Q: What does transition-state theory on r²SCAN+rVV10 (no better than guessing on published processes) give for the initial uptake of bis(cyclopentadienyl)dihydridomolybdenum with no inhibitor on pristine Mo(110) against AlN(0001) whose top-layer Al atoms carry NH2 (75%) or NH3 (25%) (partial pressure of the precursor: 10 Pa) (remark: this method missed its lab check on sticking probabilities; first steps on ideal surfaces, not a film's selectivity; this approach missed its lab check on selectivity; uptake on Mo(110) may be too high)?
A: The log10(R_Mo(110)/R_AlN) for uptake at 150 °C is 35.4, the log10(R_Mo(110)/R_AlN) for uptake at 250 °C is 29.5 and the log10(R_Mo(110)/R_AlN) for uptake at 350 °C is 25.4.

Q: What does r²SCAN+rVV10 give for the etch step *InF + HF(g) → *InF-F + H (on 1 O) (HF splitting its H-F bond; once the site has reacted with 1 HF) on InGaZnO4 (amorphous, clean surface) (at a site with one In that starts bonded to O at 1.98, O at 2.07, O at 2.15, O at 2.56 and F at 2.09 Å, 1.16 nm² cell) (remark: one patch of a glass that a learned potential made)?
A: The length of the newly formed In–F bond in the product is 1.96 Å.

Q: What does r²SCAN + T-matrix and Boltzmann transport give for P at the N position in c-BN (defect conc. 1E20/cm³, charge 0) (remark: this method missed its lab check)?
A: The lattice contribution to thermal conductivity at 300 K including boundary scattering with Lb = 20 nm is 57.7 W/(m K), the lattice contribution to thermal conductivity at 300 K including boundary scattering with Lb = 100 nm is 150 W/(m K) and the lattice contribution to thermal conductivity at 300 K including boundary scattering with Lb = 1000 nm is 316 W/(m K).

Task: estimate the r²SCAN ΔSCF on r²SCAN+rVV10 geometries result for a C atom (bonded to H, 2 C and Sc; C-C 1.41 Å, C-Sc 2.49 Å; one of 10 alike) of intact adsorbed ScCp3 on α-cristobalite SiO2 (101) with silanol number αOH = 4.9 nm⁻² (single silanols) (surface coverage 0.61 nm⁻²) (remark: its lab check passed, but had no case like this; partly dissociated, with a bond stretched by over 18%).
Answer: C 1s BE (vs. E_vac of the adsorbate-free surface, one-point calibration to experiment) 289.32 eV

Task: estimate the rev-vdW-DF2 result for scission of surface-bound CHCC(O)CHCCC into surface-bound CHCC(O)CHC and C2 on Ir(211) (remark: not checked against measurements).
Answer: reaction energy for separately adsorbed reactants and products -0.69 eV

Q: What does PBE0-D3(BJ) give for the gas-phase reaction GaMe2(GeH3) → GaMe2 + GeH3?
A: The initial-state Ga-Ge bond length for the ligand that is lost is 2.436 Å, the overall Wiberg-Mayer bond order between the leaving ligand and the rest of the complex is 0.93, the reciprocal of the compliance constant of the bond that breaks is 129 N/m, the atoms-in-molecules (AIM) charge on the leaving ligand in the reactant is -0.24 e and the ΔE_elec for dissociation into unrelaxed fragments is 289 kJ/mol.

Q: What does PBEsol on r²SCAN geometries give for Ru substituting for W in amorphous WSi2 (averaged over sites) (remark: not checked against measurements; a learned potential made the glass; sites were chosen for an easy hop of the host's atom)?
A: The solute–vacancy binding energy for an adjacent W vacancy (positive = attraction) is 0.18 eV, the migration barrier into a neighboring W vacancy is 2.12 eV and the Ea(vacancy hop) − Ea(W self-hop), from barrier difference minus vacancy binding is -0.49 eV.

Task: estimate the LAK on r²SCAN geometries result for an O atom (bonded to 1 In and 2 Ga; 3.81 Å from the defect) at interstitial H (charge +1; as a hydroxyl; nearest metals Zn at 2.4 Å, Ga at 2.4 Å, In at 2.4 Å, Ga at 2.8 Å and In at 2.8 Å) in amorphous In-Ga-Zn oxide (In:Ga:Zn = 1:2:1) (remark: such values missed their lab check; a learned potential made the glass).
Answer: ¹⁷O C_Q 4.94 MHz

Task: estimate the r²SCAN ΔSCF on r²SCAN+rVV10 geometries result for a C atom (bonded to O and 2 C; one of 2 alike) of intact adsorbed acetylacetone (enol) on a-HfO2 with OH coverage of 6.7 nm⁻² (surface coverage 0.84 nm⁻²) (remark: its lab check passed, but had no case like this; one small patch, and a learned potential made the glass; less sure, as electrons probably drifted into a level that the hole pulls down).
Answer: C 1s BE (vs. E_vac of the adsorbate-free surface, one-point calibration to experiment) 292.30 eV

Q: What does rev-vdW-DF2 give for the reaction MoOBr* → MoO* + Br* on Mo(321)?
A: The breaking Mo-Br bond distance at the TS is 2.98 Å, the absolute value of the transition-state imaginary frequency, frozen slab is 48 cm-1, the net charge on the adsorbate at the saddle point (Bader partitioning) is -1.23 e and the zero-point energy correction to the forward activation energy is -0.01 eV.

Q: What does rev-vdW-DF2 give for a 6-atom Mo cluster on Si(111), with one CH3 on each top Si atom (lowest form found, unreacted with the surface) (remark: the same calculation in r2SCAN+rVV10 missed its lab check; an atom lies within the surface; includes the cost of raising sunken adatoms to the surface; rests on an intact structure that is metastable against reacting with the surface)?
A: The energy gain per atom on clustering of isolated adatoms (positive if clustering is favorable) is 1.23 eV and the detachment energy of one atom to an isolated adatom is 2.83 eV.

Q: What does PBE0-D3(BJ)//ωB97X-D3(BJ) give for the gas-phase reaction Hf(CH3)2Cp2 + Si(OH)(OSiH3)3 → Hf(OSi(OSiH3)3)(CH3)2Cp + CpH (second reactant: a molecular model of a lone silanol; surface modeled: silica) (remark: not checked against measurements; part of the path wasn't followed, so the barrier may be higher)?
A: The activation enthalpy ΔH‡ at 298 K for the singlet pathway from isolated reactants is 45.5 kJ/mol.

Task: estimate the optB88-vdW//rev-vdW-DF2 result for COOH(ads) → CO2(ads) + H(ads) on the Rh(211) surface (remark: not checked against measurements).
Answer: reaction energy for separately adsorbed reactants and products -0.16 eV

Q: What does PBEsol give for atomic Cl_ads on the (111) face of Cu in Fm-3m, no. 225 (step adsorption of Cl on unreconstructed Cu(557), A steps ({100} microfacets), 12.4 Å wide terraces, 1 Cl per 7.6 Å of step, binding to 2 edge-row Cu and 1 terrace Cu)?
A: The height relative to the unrelaxed step edge is 1.73 Å, the Δx from the unrelaxed step edge (+x towards the lower terrace) is -0.31 Å and the d_min(Cl-Cu) is 2.25 Å.

Task: estimate the scalar-relativistic r²SCAN result for the hydrogen–lithium neutral-atom pair in isolation (best candidate found for the electronic ground state).
Answer: relative energy E_rel of the second-lowest vs. the lowest electronic configuration found at 0.2 Å 0.83 eV, relative energy E_rel of the second-lowest vs. the lowest electronic configuration found at 0.25 Å 0.49 eV, relative energy E_rel of the second-lowest vs. the lowest electronic configuration found at 0.45 Å 0.29 eV and relative energy E_rel of the second-lowest vs. the lowest electronic configuration found at 0.5 Å 0.68 eV

Q: What does optB88-vdW//rev-vdW-DF2 give for the splitting of CH3N(CH3)CH2CNCH3* into CH3NCCH2* and N(CH3)2* on the CoSi2(111) surface with silicon as the outermost layer (remark: the same calculation in rev-vdW-DF2 missed its lab check)?
A: The forward activation barrier from the adsorbed reactant is 0.72 eV.

Task: estimate the B2GP-PLYP-D3(BJ)//ωB97X-D3(BJ) result for the gas-phase dissociative ionization e⁻ + SnH3(SMe) → SnH2(SMe) + H⁺ + 2 e⁻ (remark: not checked against measurements).
Answer: 0 K thermochemical limit for the reaction 16.58 eV

Q: What does rev-vdW-DF2//r²SCAN+rVV10 give for the etch step *RuO3 + *Cl → RuO3Cl(g) (the Ru is an adatom, and takes Cl from the terrace) on Ru(0001) whose terrace holds 6.0 Cl atoms per nm² (surface area of 1.01 nm² per cell) (remark: not checked against measurements; the open-shell product is less sure; the product is barely a minimum)?
A: The desorption energy of the gaseous reaction product is 4.12 eV.

Q: What does LAK on r²SCAN geometries give for a Zn atom (bonded to 4 O; 3.29 Å from the defect) at an O vacancy holding one H (charge +1; as H on metal; the missing O was bonded to 1 Ga and 3 Zn; nearest metals Ga at 1.7 Å, Zn at 2.1 Å, Zn at 2.4 Å, Zn at 2.8 Å and Zn at 3.3 Å) in amorphous In-Ga-Zn-O (In:Ga:Zn = 1:3:6) (remark: such values missed their lab check; a learned potential made the glass)?
A: The C_Q(⁶⁷Zn) is 35.0 MHz.

Q: What does B2GP-PLYP-D3(BJ)//ωB97X-D3(BJ) give for the gas-phase dissociation Ru(allyl)I(CO)3 → RuI(CO)3 + allyl (remark: not checked against measurements)?
A: The bond dissociation energy (BDE) at 0 K is 2.87 eV.

Q: What does CCSD(T)//ωB97X-D3(BJ) give for e + SnCl2I2 → I + SnCl2I+ + 2e (dissociative ionization, gas phase) (remark: not checked against measurements)?
A: The 0 K thermochemical limit for the reaction is 10.60 eV.

Q: What does HSE06 give for an In interstitial in cuprite (Cu2O) (lowest-energy structure on the migration pathway) (remark: a rival form or path lies close; not checked against measurements)?
A: The lowest diagonal component of the elastic dipole tensor in its principal axes, for charge state +1 and a Fermi level at the valence band edge (positive if it swells the crystal) is 16.7 eV, the middle of the three eigenvalues of the elastic dipole P, charge state q = +1, Fermi level pinned at the VBM, P > 0 for expansion is 16.8 eV and the largest elastic dipole eigenvalue at charge +1, Fermi energy at the valence-band maximum (positive if the lattice expands) is 21.4 eV.

Task: estimate the DD-PBE0 on HSE06 geometries result for B at the Ga position adjacent to a Ga monovacancy in GaN (charge 0, spin 3/2, about C1 symmetry, nucleus: Ga with 4 N at 1.92 to 1.95 Å, 5.44 Å from the atom with the most spin) (remark: the isotropic part lacks core polarization).
Answer: isotropic hyperfine parameter a(⁶⁹Ga) -32.5 MHz and Ga-69 dipolar hyperfine constant A_dip (A∥ = A_iso + 2A_dip) -0.30 MHz

Task: estimate the PBEsol on HSE06 geometries result for Al at the Si position in β-N4Si3 in P63/m, no. 176 (charge 0, spin 1/2, about Cs symmetry, nucleus: Si with 4 N at 1.69 to 1.76 Å, 3.45 Å from the atom with the most spin, mean of 2 alike) (remark: the isotropic part lacks core polarization).
Answer: isotropic ²⁹Si hyperfine parameter A_iso 4.11 MHz and ²⁹Si dipolar hyperfine coupling T (A∥ = a_iso + 2T) -0.28 MHz